First-principles data

aqueous cleavage of the Ge-H bond of GeH2(GeH3)-H (a cluster model of germanium) by F⁻ with NH4⁺, 3 additional explicit water molecules, 1 M preassociated etchant, direct pathway without adduct formation; LC-ωPBE-D3(BJ)/SMD//B3LYP-D4 (remark: this method missed its lab check); G(reactant complex) − G(separated reactants) at 25 °C: 27.6 kJ mol⁻¹; Gibbs energy of the activated complex minus that of the isolated reactants at 25 °C (Ge–F formation and Ge–H rupture with transfer of hydrogen): 153.0 kJ mol⁻¹; relative free energy of the product complex (PC) at 25 °C, with the sum of the isolated reactants set to zero: 50.4 kJ mol⁻¹